Calculated properties

According to r2SCAN+rVV10, the ligand transfer O* + CF4 → O-CF3* + F*, which hands F to a top Sn atom (originally bonded to 5 O) on bare (110) surface of rutile SnO2 (1.29 nm² supercell) (remark: sensitive to the slab's thickness) has a r(F-Sn) at the TS, bond formed of 2.00 angstrom, a r(C-O) at the TS, bond formed of 2.40 angstrom, a C-F separation at the saddle point (bond broken in the reaction) of 2.23 angstrom and a lower bound on the magnitude of the transition-state imaginary frequency of 218 cm^-1.